First-principles data

We ran r2SCAN+rVV10 on Rb2Pt(SeO3)2 (C2/m, No. 12) and found that its VB1–VB2 splitting is 0.34 eV. We ran r2SCAN on Tl2Ni3S4 (Fmmm, No. 69) and found that its VB1–VB2 splitting is 0.18 eV. When orthorhombic perovskite zinc metagermanate is calculated with r2SCAN, the VB1–VB2 splitting is 0.00 eV. We ran r2SCAN on Hf2ZrPd4Sb4 (I-42m, No. 121) and found that its VB1–VB2 splitting is 0.00 eV. When ameghinite (NaB3O3(OH)4) is calculated with r2SCAN, the VB1–VB2 splitting is 0.00 eV. When wadeite-type potassium tetrasilicate is calculated with r2SCAN, the VB1–VB2 splitting is 0.00 eV. When LiZrIrSn (F-43m, No. 216) is calculated with r2SCAN, the VB1–VB2 splitting is 0.00 eV. We ran r2SCAN on Sr2Bi2O7 (Imma, No. 74) and found that its VB1–VB2 splitting is 0.03 eV. We ran r2SCAN+rVV10 on Cs2CuCl3 (C2/c, No. 15) and found that its VB1–VB2 splitting is 0.00 eV. When Li5Cu(PO4)2 (Pm, No. 6) is calculated with r2SCAN, the VB1–VB2 splitting is 0.25 eV. When Fr2LiScF6 (Fm-3m) is calculated with r2SCAN, the VB1–VB2 splitting is 0.00 eV. When RbIn5Br6 (C2/m, No. 12) is calculated with r2SCAN+rVV10, the VB1–VB2 splitting is 0.60 eV. When CaAlSiN3 (CASN) (P21, No. 4) is calculated with r2SCAN, the VB1–VB2 splitting is 0.44 eV. When Rb2AgAuCl6 (I4/mmm, No. 139) is calculated with r2SCAN+rVV10, the VB1–VB2 splitting is 1.32 eV. When C2H8CdCl2N4S2 (Pmn21, No. 31) is calculated with r2SCAN+rVV10, the VB1–VB2 splitting is 0.00 eV. We ran r2SCAN+rVV10 on ordered InBr0.2Cl0.8 (I4/m, No. 87) and found that its VB1–VB2 splitting is 0.88 eV.